{"formula": "Fe5Co2", "sg": "R-3m, rhombohedral", "xc": "r²SCAN", "density [g/cm^3]": 8.21, "decomposition energy (negative if stable) [meV atom⁻¹]": -2, "cohesive energy [eV atom⁻¹]": 4.82, "electronic density of states at the Fermi level N(EF) [per eV per atom]": 0.29}
{"formula": "SrRu2Ge2", "sg": "I4/mmm, tetragonal", "xc": "r²SCAN", "shear modulus of elasticity [GPa]": 57, "Young's modulus E [GPa]": 140}
{"formula": "Ni2Mn3O8", "sg": "C2/m, monoclinic", "case": "temperature: 300", "xc": "Boltzmann equation in the hybrid HSE06", "average phonon broadening relative to mode frequency at 300 K from the BTE with the HSE06 hybrid functional [%]": 0.90, "κC/(κP + κC) at 300 K (phonon BTE, HSE06) [%]": 1.00}
{"formula": "TiMoB", "sg": "Cmcm, orthorhombic", "xc": "r²SCAN", "root mean square Fermi velocity [10⁵ m/s]": 5.03, "unscreened plasma frequency along a [eV]": 5.41, "plasma frequency ωp along b [eV]": 3.07, "Drude plasma frequency for E ∥ c [eV]": 6.18}
{"formula": "Ag2MgGeTe4", "sg": "I-42m, tetragonal", "xc": "r²SCAN", "bulk modulus B0 [GPa]": 42}
{"formula": "tialite (Al2TiO5)", "xc": "HSE", "remark": "without LO-TO splitting", "highest phonon wavenumber at q = 0 (without LO–TO splitting) [1/cm]": 907}
{"formula": "Cu3In3O8", "sg": "P-1", "xc": "r2SCAN+rVV10", "formation energy [eV atom⁻¹]": -1.15}
{"formula": "BaHfN2", "sg": "P4/nmm, tetragonal", "xc": "G₀W₀@r2SCAN (with r2SCAN's spin-orbit coupling added)", "computed Eg^dir (G0W0+SOC) [eV]": 2.42, "computed difference between the direct and fundamental band gaps (G0W0+SOC) [eV]": 0.00}
{"formula": "Hf2Zr2C3", "sg": "C2/m", "xc": "Ziman's formula (on r2SCAN's electron-phonon coupling, with PBEsol's spin-orbit correction)", "phonon-limited TCR at 300 K (r2SCAN, including any SOC correction) [% per K]": 0.462}
{"formula": "aluminate sodalite Sr4Al6O12S", "xc": "r²SCAN", "atomic volume [Å^3/atom]": 17.3}
{"formula": "MgNiBr4", "sg": "R-3m", "xc": "r2SCAN+rVV10", "density [g/cm^3]": 4.49, "decomposition energy (negative if stable) [meV atom⁻¹]": 9, "cohesive energy [eV atom⁻¹]": 3.29}
{"formula": "hexagonal La2O2S", "case": "(01-11)-oriented surface", "xc": "r2SCAN+rVV10", "specific surface energy [J m-2]": 0.79}